First-principles data

We ran r2SCAN on Pt$_{2}$Au$_{3}$Zn$_{4}$ (space group #12) and found that its mean Bader basin volume (Pt) is 19.0 Å³, its mean Bader basin volume (Au) is 18.5 Å³ and its mean Bader basin volume (Zn) is 10.8 Å³.
When Mg$_{6}$Pd$_{5}$Pt (space group #65) is calculated with r2SCAN, the mean Bader basin volume (Mg) is 5.4 Å³, the mean Bader basin volume (Pd) is 25.2 Å³ and the mean Bader basin volume (Pt) is 29.0 Å³.
When La3SnC (space group Pm-3m) is calculated with r2SCAN, the mean Bader basin volume (La) is 25.1 Å³, the mean Bader basin volume (Sn) is 49.1 Å³ and the mean Bader basin volume (C) is 18.0 Å³.
We ran r2SCAN+rVV10 on C$_{15}$H$_{17}$AuBrN$_{5}$ (space group #2) and found that its mean Bader basin volume (Au) is 32.1 Å³, its mean Bader basin volume (C) is 9.9 Å³, its mean Bader basin volume (N) is 12.2 Å³, its mean Bader basin volume (H) is 6.4 Å³ and its mean Bader basin volume (Br) is 43.6 Å³.
When CsRbPb$_{2}$F$_{6}$ (space group #38) is calculated with r2SCAN, the mean Bader basin volume (Cs) is 36.1 Å³, the mean Bader basin volume (Rb) is 28.1 Å³, the mean Bader basin volume (Pb) is 23.4 Å³ and the mean Bader basin volume (F) is 17.4 Å³.
We ran r2SCAN on In$_{5}$Se (space group #12) and found that its mean Bader basin volume (In) is 27.4 Å³ and its mean Bader basin volume (Se) is 29.0 Å³.
We ran r2SCAN on ZnSeO$_{4}$ (space group #31) and found that its mean Bader basin volume (Zn) is 9.2 Å³, its mean Bader basin volume (Se) is 8.0 Å³ and its mean Bader basin volume (O) is 13.3 Å³.
When CsWCl$_{6}$ (space group #148) is calculated with r2SCAN+U+rVV10, the mean Bader basin volume (Cs) is 36.0 Å³, the mean Bader basin volume (W) is 11.6 Å³ and the mean Bader basin volume (Cl) is 29.2 Å³.
When Sr$_{8}$In$_{2}$Sn (space group #71) is calculated with r2SCAN, the mean Bader basin volume (Sr) is 27.3 Å³, the mean Bader basin volume (In) is 71.8 Å³ and the mean Bader basin volume (Sn) is 71.5 Å³.
When PuTa$_{2}$O$_{7}$ (space group #12) is calculated with r2SCAN+U, the mean Bader basin volume (Pu) is 15.4 Å³, the mean Bader basin volume (Ta) is 9.0 Å³ and the mean Bader basin volume (O) is 12.5 Å³.
We ran r2SCAN on CrPt$_{6}$Zn (space group #123) and found that its mean Bader basin volume (Cr) is 9.3 Å³, its mean Bader basin volume (Pt) is 16.5 Å³ and its mean Bader basin volume (Zn) is 9.8 Å³.
We ran r2SCAN+rVV10 on Sr$_{3}$PdBi$_{3}$ (space group #12) and found that its mean Bader basin volume (Sr) is 21.4 Å³, its mean Bader basin volume (Pd) is 27.0 Å³ and its mean Bader basin volume (Bi) is 44.3 Å³.